[GGA-PBEsol] Zr4C3 (space group Cmmm): electronic density of states near the Fermi level (within about 0.4 eV) = 0.428 states/eV per atom
[MS-B86bl] Y3NiGa3Si2(10-10) slab (space group No. 189), 11.8 Å slab: electronic density of states near the Fermi level (within about 0.2 eV) = 0.328 states/eV per atom
[GGA-PBEsol] Rb3NaW2O8 (space group No. 164), Cl_O (2-fold site), 1 out of 24 (remark: doubtful: differences from other cells or methods may come from unequal k-meshes, smearings or other settings): max. atomic spin moment m_s = 0.254 μB
[r²SCAN+D4] Rb3AuI2 (space group I4/mmm), (100) surface, 10.2 Å film: surface formation energy = 0.21 J/m²
[GGA-PBEsol] In2Al3P3As2(010) slab (space group No. 8), 4.0 Å slab: CBM depth below vacuum = 3.74 eV
[r²SCAN] GaAlP2(0001) slab (space group No. 166), 12.9 Å slab: mean nearest-neighbour distance = 2.330 Å, slab thickness between the outermost nuclei = 10.36 Å, minimum distance between any two atoms = 2.286 Å
[r²SCAN] MgLaAu2Zn2(10-10) slab (space group No. 164), 7.8 Å slab: mean nearest-neighbour distance = 2.675 Å, slab thickness between the outermost nuclei = 6.389 Å, minimum distance between any two atoms = 2.493 Å
[WC] Ga5PAs3Sb (space group R3m), (11-20) surface, 8.1 Å film: CBM depth below vacuum = 3.90 eV